- EuHg2 [P6/mmm]: r2SCAN bulk modulus 42 GPa
- Sr3Ni2Zn2As4 [P-3m1]: r2SCAN bulk modulus 68 GPa
- La11Ru12C18 [I-43m]: r2SCAN bulk modulus 147 GPa
- Rh3Ga5 [P-1]: r2SCAN bulk modulus 152 GPa
- CoIrS4 [P2_1/c]: r2SCAN bulk modulus 137 GPa
- MgHfCu2 [P4/mmm]: r2SCAN bulk modulus 91 GPa
- HfCu8In3 [R3m]: r2SCAN bulk modulus 132 GPa
- Ca3YAl8 [P3m1]: r2SCAN bulk modulus 66 GPa
- Cu6ZnO8 [Fm-3m]: r2SCAN bulk modulus 152 GPa
- CaNiCN [P4/nmm]: r2SCAN bulk modulus 155 GPa
- Ba3NiSb2O9 [P-3m1]: r2SCAN+U bulk modulus 141 GPa
- Ba2Ni2Au [Immm]: r2SCAN bulk modulus 29 GPa
- YCuSbO [P4/nmm]: r2SCAN bulk modulus 82 GPa
- CuIn2SeS3 [P1]: r2SCAN bulk modulus 37 GPa
- Ga2(SO4)(TeO3)(OH)2 [P2_1/m]: r2SCAN+rVV10 bulk modulus 60 GPa
- YMnRu [Imma]: r2SCAN bulk modulus 112 GPa
- CaYCo4Ge4 [P4/mmm]: r2SCAN bulk modulus 98 GPa
- HS2IO8 [P21/c]: r2SCAN+rVV10 bulk modulus 21 GPa
- NaCl-type yttrium arsenide: r2SCAN bulk modulus 82 GPa
- La21Mn8Si7C12 [Fm-3m]: r2SCAN bulk modulus 67 GPa
- Fe2Rh4Ir3 [C2/m]: r2SCAN bulk modulus 277 GPa
- Sc6MgIn [P4/mmm]: r2SCAN bulk modulus 58 GPa
- Pd8Cu [I4/mmm]: r2SCAN bulk modulus 177 GPa
- C12H8CaN2O6 [P21/c]: r2SCAN+rVV10 bulk modulus 26 GPa